{"formula": "vacuum-separated ZrO₂ (100) slab containing 6 cation planes and constructed from the non-centrosymmetric orthorhombic structure (space group Pca2_1)", "case": "polar axis c, bare", "xc": "r²SCAN+rVV10", "remark": "not checked against measurements", "average bond length of 2-fold coordinated surface O [angstrom]": 2.02, "average Bader charge on surface O atoms bonded to 2 cations [e]": -1.27, "average bond length of 3-fold coordinated surface O [angstrom]": 2.10, "average Bader charge on surface O atoms bonded to 3 cations [e]": -1.32, "average bond length of 4-fold coordinated surface O [angstrom]": 2.24, "average Bader charge on surface O atoms bonded to 4 cations [e]": -1.35}
{"formula": "Pbcn Hf₀.₅Zr₀.₅O₂ (101) slab in vacuum (12 cation layers)", "case": "indexed on a 4.9 × 5.7 × 5.2 Å cell, Hf and Zr in alternate planes, bare", "xc": "r²SCAN+rVV10", "remark": "not checked against measurements", "⟨d_M–O⟩ for μ_2-O at the higher-E_vac surface [angstrom]": 2.01, "mean net atomic charge from Bader analysis for oxygen bonded to 2 cations at the surface with the higher vacuum energy level [e]": -1.24, "⟨d_M–O⟩ for μ_3-O at the higher-E_vac surface [angstrom]": 2.11, "mean net atomic charge from Bader analysis for oxygen bonded to 3 cations at the surface with the higher vacuum energy level [e]": -1.31}
{"formula": "vacuum-separated HfO₂ (001) slab containing 6 cation planes and constructed from the tetragonal structure (space group P42/nmc)", "case": "indexed on a 3.6 × 3.6 × 5.2 Å cell, in-plane lattice relaxed, with areas as cut, bare", "xc": "r²SCAN+rVV10", "remark": "not checked against measurements; the film left that phase as it relaxed, and what it became depends on the search", "average bond length of 2-fold coordinated surface O [angstrom]": 1.97, "average Bader charge on surface O atoms bonded to 2 cations [e]": -1.24, "average bond length of 4-fold coordinated surface O [angstrom]": 2.20, "average Bader charge on surface O atoms bonded to 4 cations [e]": -1.36}